First-principles data

Pb on the Au site in AuK₂P [No. 63] (1 of 8 replaced) was studied in SCAN, where its calculated widest gap near the Fermi level equals 0.273 eV and its calculated gap between filled and empty levels equals 0.000 eV.

Within HSE06, a neutral missing Pt atom (site 2 of 3) in Zn₆AgPt₅ [No. 65] (pure-element reservoirs, 36-atom supercell) (remark: doubtful: it includes the strain energy of another functional's geometry) is found to have a defect formation energy of 1.73 eV.

The (110) face of SnPtSc₂ [No. 123] (9.3 Å thick film) was studied in optPBE-vdW, where its density of states within about 0.2 eV of the Fermi level equals 0.462 states/eV per atom.

A neutral missing Nb atom (site 5 of 5) in RhNb₁₄Ta [No. 123] (cell size N_atoms = 32) was studied in PBEsol, where its density of states within about 0.4 eV of the Fermi level equals 1.092 states/eV per atom.